When Pd2PtZn3 (P4/mmm, #123) is calculated with DFT (r2SCAN), the absorption cross section per unit volume of a small sphere in water from 400 to 700 nm is 23 μm²/μm³ and the absorption cross section per unit volume of a small sphere in water from 700 to 1350 nm is 5.5 μm²/μm³. We ran r²SCAN+rVV10 on K3Y3TiSe8 (R-3m) and found that its barycentre of the filled part of the Se 4p band referenced to the valence band edge E_v is -1.84 eV. We ran DFT (r2SCAN) on FeCo2B (Pnma, #62) and found that its mean atomic volume is 10 Å³ per atom. When TiVCP (P-3m1, #164) is calculated with DFT (r2SCAN), the rigidity modulus is 151 GPa, the Young's modulus of elasticity is 368 GPa, the ν is 0.22, the calculated density is 5.01 g/cm³, the bulk modulus (K) is 215 GPa and the elastic anisotropy (universal index) is 0.35.